rhombohedral H6MnO3F3 (R3m) was studied in DFT-PBEsol, where its mean distance to the nearest neighbour equals 1.200 Å and its mean distance from the Mn site to its 6 nearest neighbours equals 1.959 Å.
orthorhombic MgVO3 (magnesium vanadium oxide) (Cmcm) (under biaxial strain of +2.4% in the (100) plane, other dimensions fixed) was studied in hybrid DFT (HSE06), where its electron effective mass equals 2.05 electron masses.
tetragonal HfZrO4 (hafnium zirconium oxide) (P4/nmm) was studied in DFT (r2SCAN), where its formation energy equals -3.8 eV per atom.
Within SCAN+rVV10, tetragonal InFe7CN (P4/nmm) (remark: doubtful: it includes the strain energy of another functional's geometry) is found to have an energy relative to the F-43m order of -4.810 meV/atom.
orthorhombic SrMn2N3 (strontium manganese nitride) (Cmcm) (-2.25% (010) biaxial strain) was studied in MS-B86bl, where its density of states within about 0.4 eV of the Fermi level equals 0.574 states/eV per atom.
Within r2SCAN+SOC, tetragonal U-Co-Ga compound UCoGa5 (P4/mmm) (uniaxially strained by +3% along [001], zero transverse strain) is found to have a density of states within about 0.2 eV of the Fermi level of 0.740 states/eV per atom, an energy relative to the unstrained cell of 9.809 meV/atom and a uniaxial stress, positive in tension of 5.934 GPa.
Within hybrid DFT (HSE06), trigonal Ca3FeNb2O9 (calcium iron niobium oxide) (P-3m1) (12 GPa) (remark: doubtful: a missing or small moment may come from starting with too little spin, or none) is found to have a calculated smallest direct gap of 2.283 eV and a largest spin moment on one atom of 0.000 μB.
Within PET-OMat-S (machine-learned potential), monoclinic Ti4Pb2O9F2 (C2/m) (+2% (010) biaxial strain) is found to have an energy relative to the unstrained cell of 4.707 meV/atom and a mean in-plane stress, positive in tension of 2.828 GPa.
orthorhombic PN2F5 (Immm) was studied in GW (G0W0@HSE06), where its calculated band gap equals 13.3 eV.
Within HSE06+D3, C7H7NO2Se4 (P21/c) is found to have a volume of 13 Å³ per atom.
Rb2SCl4Br2 (I4/mmm) was studied in DFT (r2SCAN), where its bulk modulus equals 15 GPa.
Rb3NbO4 (I-42m) (+1.5% biaxial strain in the (100) plane) was studied in SCAN, where its electron effective mass equals 0.59 electron masses.
Within EAM (force field), monoclinic Fe-Pt-Pd compound Fe2Pt3Pd7 (C2/m) is found to have a volume of 14 Å³ per atom.
cubic Rh-Li compound RhLi7 (Fm-3m) was studied in MACE-MPA-0 (machine-learned potential) (remark: without LO-TO splitting), where its highest zone-center phonon equals 416 cm⁻¹.
Within DFT-PBEsol, orthorhombic Y8Te3Se (Amm2) is found to have a volume of 26 Å³ per atom.
Within MACE-MPA-0 (machine-learned potential), orthorhombic Au-Ga compound Au3Ga (Immm) (remark: doubtful: it relaxed to a cell whose proportions differ from the given one's by over 8%; without LO-TO splitting) is found to have a highest zone-center phonon of 141 cm⁻¹.
Within DFT-PBEsol, Sr2CdH6 (P-3m1) is found to have a bulk modulus of 51 GPa.
rhombohedral BaGdS2 (barium gadolinium sulfide) (R-3m) (-1.2% (0001) biaxial strain) was studied in DFT-PBEsol, where its magnetic moment equals 1.7 μB per atom.
tetragonal Ta6ON5 (I4/mmm) was studied in SCAN, where its density of states within about 0.4 eV of the Fermi level equals 0.501 states/eV per atom.
Within DFT (r2SCAN), monoclinic MgAgScSe3 (magnesium silver scandium selenide) (Cm) (remark: doubtful) is found to have a hole mass (harmonic mean over directions) of 1.360 m_e.
Within DFT (r2SCAN), orthorhombic Pt-Ni compound Pt2Ni (Immm) (magnetic ordering: ferromagnetic) is found to have a lattice constant a of 2.732 Å, a lattice constant b of 3.718 Å, a lattice constant c of 8.270 Å, a density of 17.75 g/cm³ and a mean distance to the nearest neighbour of 2.654 Å.
Within DFT (r2SCAN), hexagonal La-Ga compound LaGa2 (P6/mmm) (-1.2% (11-20) biaxial strain) is found to have a density of states within about 0.2 eV of the Fermi level of 0.452 states/eV per atom, a mean Fermi velocity of 5.231 10⁵ m/s, an energy relative to the unstrained cell of 3.774 meV/atom and a mean in-plane stress, positive in tension of -2.037 GPa.
Within DFT (r2SCAN), orthorhombic Ag-Cu-Pt compound Ag2Cu4Pt (Imm2) (uniaxially strained by +3.6% along [100], zero transverse strain) is found to have a mean distance to the nearest neighbour of 2.591 Å, a shortest distance from Ag to its first shell of neighbours of 2.658 Å and a longest distance from Ag to its first shell of neighbours of 2.916 Å.
Within DFT-PBEsol, ZrCuGa (P63/mmc) is found to have a volume of 16 Å³ per atom.